First-principles data

Within r2SCAN+U shifted to the HSE06 gap, FeAl₂(PO₄)₃ in P1, No. 1 is found to have an onset of direct absorption at 1 per μm of 4.63 eV, a calculated onset above band gap of 0.00 eV, an onset of direct absorption at 10 per μm of 4.79 eV, a direct absorption at 589 nm of 0.00 per μm and an efficiency of an ideal solar cell 0.5 μm thick by direct absorption of 0.0 %. C₇H₅BrO₂ in P2₁/c, No. 14 was studied in r2SCAN+rVV10 shifted to the HSE06 gap, where its onset of direct absorption at 1 per μm equals 3.26 eV, its calculated onset above band gap equals 0.06 eV, its onset of direct absorption at 10 per μm equals 3.32 eV, its direct absorption at 589 nm equals 0.00 per μm and its efficiency of an ideal solar cell 0.5 μm thick by direct absorption equals 2.4 %. LiPuBr₄ in P2/m, No. 10 was studied in r2SCAN+rVV10 shifted to the HSE06 gap, where its onset of direct absorption at 1 per μm equals 3.66 eV, its calculated onset above band gap equals 0.29 eV, its onset of direct absorption at 10 per μm equals 5.28 eV, its direct absorption at 589 nm equals 0.00 per μm and its efficiency of an ideal solar cell 0.5 μm thick by direct absorption equals 0.3 %. Within r2SCAN+rVV10 shifted to the HSE06 gap, SrAl2SiS6 in C2/c is found to have an onset of direct absorption at 1 per μm of 4.47 eV, a calculated onset above band gap of 0.52 eV, an onset of direct absorption at 10 per μm of 4.71 eV, a direct absorption at 589 nm of 0.00 per μm and an efficiency of an ideal solar cell 0.5 μm thick by direct absorption of 0.0 %. Nd₅As₂O₁₀Cl in C2/m, No. 12 was studied in r2SCAN shifted to the HSE06 gap (remark: 4f levels left out), where its onset of direct absorption at 1 per μm equals 4.58 eV, its calculated onset above band gap equals 0.11 eV, its onset of direct absorption at 10 per μm equals 4.93 eV, its direct absorption at 589 nm equals 0.00 per μm and its efficiency of an ideal solar cell 0.5 μm thick by direct absorption equals 0.0 %. MgCrO4 in Cmcm was studied in r2SCAN shifted to the HSE06 gap, where its onset of direct absorption at 1 per μm equals 3.88 eV, its calculated onset above band gap equals 0.10 eV, its onset of direct absorption at 10 per μm equals 4.12 eV, its direct absorption at 589 nm equals 0.00 per μm and its efficiency of an ideal solar cell 0.5 μm thick by direct absorption equals 0.1 %. RbIn(SeO₃)₂ in Pnma, No. 62 was studied in r2SCAN shifted to the HSE06 gap, where its onset of direct absorption at 1 per μm equals 5.22 eV, its calculated onset above band gap equals 0.39 eV, its onset of direct absorption at 10 per μm equals 5.77 eV, its direct absorption at 589 nm equals 0.00 per μm and its efficiency of an ideal solar cell 0.5 μm thick by direct absorption equals 0.0 %. Within r2SCAN+rVV10 shifted to the HSE06 gap, CsTlZnBr4 in P21/m is found to have an onset of direct absorption at 1 per μm of 4.57 eV, a calculated onset above band gap of 0.12 eV, an onset of direct absorption at 10 per μm of 5.20 eV, a direct absorption at 589 nm of 0.00 per μm and an efficiency of an ideal solar cell 0.5 μm thick by direct absorption of 0.0 %. Within r2SCAN+U shifted to the HSE06 gap, CaNi₂(PO₄)₂ in C2/c, No. 15 is found to have an onset of direct absorption at 1 per μm of 4.95 eV, a calculated onset above band gap of 0.43 eV, an onset of direct absorption at 10 per μm of 5.47 eV, a direct absorption at 589 nm of 0.00 per μm and an efficiency of an ideal solar cell 0.5 μm thick by direct absorption of 0.0 %. Within r2SCAN shifted to the HSE06 gap, Ba₅(AsO₄)₂(SO₄)S in Pm, No. 6 is found to have an onset of direct absorption at 1 per μm of 4.57 eV, a calculated onset above band gap of 0.73 eV, an onset of direct absorption at 10 per μm of 5.28 eV, a direct absorption at 589 nm of 0.00 per μm and an efficiency of an ideal solar cell 0.5 μm thick by direct absorption of 0.0 %. Within r2SCAN+rVV10 shifted to the HSE06 gap, K2Y2TeS6 in C2/m is found to have an onset of direct absorption at 1 per μm of 3.10 eV, a calculated onset above band gap of 0.05 eV, an onset of direct absorption at 10 per μm of 3.15 eV, a direct absorption at 589 nm of 0.00 per μm and an efficiency of an ideal solar cell 0.5 μm thick by direct absorption of 3.4 %. C10H12MnN2O6 in C2/c was studied in r2SCAN+rVV10 shifted to the HSE06 gap, where its onset of direct absorption at 1 per μm equals 5.08 eV, its calculated onset above band gap equals 0.08 eV, its onset of direct absorption at 10 per μm equals 6.73 eV, its direct absorption at 589 nm equals 0.00 per μm and its efficiency of an ideal solar cell 0.5 μm thick by direct absorption equals 0.0 %. Within r2SCAN+rVV10 shifted to the HSE06 gap, C₁₁H₁₄N₄O₇ in P1̄, No. 2 is found to have an onset of direct absorption at 1 per μm of 2.89 eV, a calculated onset above band gap of 0.09 eV, an onset of direct absorption at 10 per μm of 3.00 eV, a direct absorption at 589 nm of 0.00 per μm and an efficiency of an ideal solar cell 0.5 μm thick by direct absorption of 5.7 %. Within r2SCAN+rVV10 shifted to the HSE06 gap, RbTlPaBr6 in P-31c is found to have an onset of direct absorption at 1 per μm of 4.57 eV, a calculated onset above band gap of 1.29 eV, an onset of direct absorption at 10 per μm of 5.71 eV, a direct absorption at 589 nm of 0.00 per μm and an efficiency of an ideal solar cell 0.5 μm thick by direct absorption of 0.1 %. Within r2SCAN shifted to the HSE06 gap, Na₅PaO₅ in C2/m, No. 12 is found to have an onset of direct absorption at 1 per μm of 4.58 eV, a calculated onset above band gap of 0.56 eV, an onset of direct absorption at 10 per μm of 5.52 eV, a direct absorption at 589 nm of 0.00 per μm and an efficiency of an ideal solar cell 0.5 μm thick by direct absorption of 0.0 %. C5H6O2 in P212121 was studied in r2SCAN+rVV10 shifted to the HSE06 gap, where its onset of direct absorption at 1 per μm equals 3.99 eV, its calculated onset above band gap equals 0.16 eV, its onset of direct absorption at 10 per μm equals 4.32 eV, its direct absorption at 589 nm equals 0.00 per μm and its efficiency of an ideal solar cell 0.5 μm thick by direct absorption equals 0.0 %. Within r2SCAN shifted to the HSE06 gap, Dy₂CdGe₄O₁₂ in P1̄, No. 2 (remark: 4f levels left out) is found to have an onset of direct absorption at 1 per μm of 4.98 eV, a calculated onset above band gap of 0.31 eV, an onset of direct absorption at 10 per μm of 6.06 eV, a direct absorption at 589 nm of 0.00 per μm and an efficiency of an ideal solar cell 0.5 μm thick by direct absorption of 0.0 %. Within r2SCAN shifted to the HSE06 gap, Li3GaF6 in C2/c is found to have an onset of direct absorption at 1 per μm of 9.36 eV, a calculated onset above band gap of 0.23 eV, an onset of direct absorption at 10 per μm of 9.78 eV, a direct absorption at 589 nm of 0.00 per μm and an efficiency of an ideal solar cell 0.5 μm thick by direct absorption of 0.0 %. ScInSnBr₆ in P312, No. 149 was studied in r2SCAN+rVV10 shifted to the HSE06 gap, where its onset of direct absorption at 1 per μm equals 3.15 eV, its calculated onset above band gap equals 0.15 eV, its onset of direct absorption at 10 per μm equals 3.28 eV, its direct absorption at 589 nm equals 0.00 per μm and its efficiency of an ideal solar cell 0.5 μm thick by direct absorption equals 2.9 %. Ni₁₇O₄(AsO₆)₂(AsO₄)₄ in P2/m, No. 10 was studied in r2SCAN+U shifted to the HSE06 gap, where its onset of direct absorption at 1 per μm equals 4.57 eV, its calculated onset above band gap equals 0.79 eV, its onset of direct absorption at 10 per μm equals 5.09 eV, its direct absorption at 589 nm equals 0.00 per μm and its efficiency of an ideal solar cell 0.5 μm thick by direct absorption equals 0.0 %. Within r2SCAN+rVV10 shifted to the HSE06 gap, CsRbSiTe₂S in C2/m, No. 12 is found to have an onset of direct absorption at 1 per μm of 3.21 eV, a calculated onset above band gap of 0.41 eV, an onset of direct absorption at 10 per μm of 3.43 eV, a direct absorption at 589 nm of 0.00 per μm and an efficiency of an ideal solar cell 0.5 μm thick by direct absorption of 2.8 %. La₂NiSnO₆ in R3̄, No. 148 was studied in r2SCAN+U shifted to the HSE06 gap, where its onset of direct absorption at 1 per μm equals 5.06 eV, its calculated onset above band gap equals 0.31 eV, its onset of direct absorption at 10 per μm equals 5.76 eV, its direct absorption at 589 nm equals 0.00 per μm and its efficiency of an ideal solar cell 0.5 μm thick by direct absorption equals 0.0 %. MgCdS₂ in P4̄m2, No. 115 was studied in r2SCAN shifted to the HSE06 gap, where its onset of direct absorption at 1 per μm equals 3.03 eV, its calculated onset above band gap equals 0.03 eV, its onset of direct absorption at 10 per μm equals 3.76 eV, its direct absorption at 589 nm equals 0.00 per μm and its efficiency of an ideal solar cell 0.5 μm thick by direct absorption equals 4.1 %. NaAgCaBr₄ in Imma, No. 74 was studied in r2SCAN+rVV10 shifted to the HSE06 gap, where its onset of direct absorption at 1 per μm equals 4.37 eV, its calculated onset above band gap equals 0.05 eV, its onset of direct absorption at 10 per μm equals 5.40 eV, its direct absorption at 589 nm equals 0.00 per μm and its efficiency of an ideal solar cell 0.5 μm thick by direct absorption equals 0.0 %.